Q: What does harmonic transition-state theory on r2SCAN+rVV10//rev-vdW-DF2 give for bond scission in HCOOH* to give HCO* and OH* on Mo(321) with a pre-existing N(CH3)2 adlayer of density 3.6 nm⁻² (cell cross-section 1.11 nm^2) (remark: the same calculation in rev-vdW-DF2 missed its lab check on clean surfaces' barriers; only an estimate, as no saddle converged)?
A: The lg(k_fwd/s⁻¹) at 200 °C is 11.8, the lg(k_fwd/s⁻¹) at 300 °C is 12.0, the lg(k_fwd/s⁻¹) at 400 °C is 12.2 and the log₁₀(k_−1/s⁻¹), reverse step, per site with θ = 1 for each reacting adsorbate, T = 300 °C is -5.2.

Task: estimate the harmonic transition-state theory on rev-vdW-DF2 result for Ru(dmbd)(CO)3* → Ru(CO)3* + dmbd* on Ru(0001) with 7.5 CO nm⁻² preadsorbed (1.59 nm² cell, dmbd: 2,3-dimethylbutadiene) (remark: this method missed its lab check on clean surfaces' barriers; DFT didn't follow the whole path; an earlier saddle may be higher; may be too fast, as any rise to the separated fragments isn't counted).
Answer: lg(k_fwd/s⁻¹) at 200 °C -10.9, lg(k_fwd/s⁻¹) at 300 °C -6.9, lg(k_fwd/s⁻¹) at 400 °C -4.1 and base-10 logarithm of the reaction probability per incident gas molecule at 300 °C, if not blocked by the layer -0.1